Simulation summary

Formula; Case; Method; Remark; Adsorption energy of the unreacted molecule (negative = exothermic) [eV]; Reaction energy from the separated reactants to the product [eV]
mono-Cl-terminated Si(100)-(2×1) (one Cl bonded to each dimer atom); "etch step (*Ge)2SiCl2 + Cl2(g) → (*Ge)SiCl3 + *GeCl (Cl2 breaking the Si-Ge back bond; once the site has reacted with 1 Cl2; Ge in place of three of the site's Si neighbours), cell area 1.18 nm²"; RPBE//r2SCAN+rVV10; "not checked against measurements; includes the strain of a crowded layer"; 0.17; -1.30